[DFT-PBEsol] SiO2 (amorphous, surface OH: 4.1 nm⁻²), band of the bend of OH bonded to Si (mixed with the Si-O stretch of OH bonded to Si; one mode per cell) at the reacting site after the step O-H* + O-SiCl3* → (O)2SiCl2* + HCl (earlier: SiCl4 binds at O-H and loses Cl as HCl), 1.5 nm² surface cell (remark: such values missed their lab check in r2SCAN+rVV10; one small patch, and a learned potential made the glass; the product may have lower forms): harmonic vibrational frequency = 919 cm⁻¹
[RPBE at r²SCAN's lattice] silicon-I, tin–carbon defect pair (Sn_{Si}–C_{i}), charge 0, Cs symmetry, local vibrational mode: the 3rd highest of 3, mostly of atoms other than the defect's C: harmonic frequency calculated in the 64-atom host supercell with one k-point = 532 cm⁻¹